Computed values

| Compound | Case | Method | Remark | Total energy of the corresponding bulk phase relative to the bulk m-phase (P21/c) [meV per cation] |
|---|---|---|---|---|
| a free-standing (011) film of 6 cation layers cut from polar orthorhombic (Pca21) HfO2 | polar axis c, bare | r²SCAN on r²SCAN+rVV10 geometries | not checked against measurements | 61.7 |
| free-standing ZrO2 slab (parent phase: polar orthorhombic Pca21, orientation: (011), cation layers: 8) | polar direction c, 38 Å² surface cell with 2 H⁺ attached to the negative face and 2 OH⁻ to the positive face | PBEsol on r²SCAN+rVV10 geometries | not checked against measurements | 52.3 |
| free-standing Hf0.5Zr0.5O2 slab (parent phase: polar orthorhombic Pca21, orientation: (001), cation layers: 12) | polarization axis c, Hf/Zr/Hf/Zr plane sequence, bare slab, positive and negative faces refer to the as-cut polarization | r²SCAN+rVV10 | not checked against measurements | 39.3 |